Computed values

## monoclinic ordered ReS1.2Se0.8 (#8)
rev-vdW-DF2 results
remark: doubtful: it includes the strain energy of another functional's geometry
E_f: -0.35 eV per atom

## rhombohedral LZC (Li2ZrCl6) (#148)
SG4 results
remark: doubtful
conduction-band effective mass: 3.06 m_0

## cubic Ba4O3F (#221)
HSE06 hybrid DFT results
remark: doubtful: it includes the strain energy of another functional's geometry
E_f: -2.56 eV per atom

## rhombohedral CaIn2SnO6 (#146), -0.75% biaxial strain in the (10-10) plane
HISS results
calculated minimum direct band gap: 4.397 eV